Calculated properties

Compound, Space group, Theory, ΔE_f per Ca atom (RPA) [eV]
CaCo2Ge2, I4/mmm, derived from the RPA on formation and cohesion (on PBEsol's orbitals), -2.20